## monoclinic NaIn3Cr2Cl9 [#12]
r2SCAN+U+rVV10 results
formation energy: -1.28 eV/atom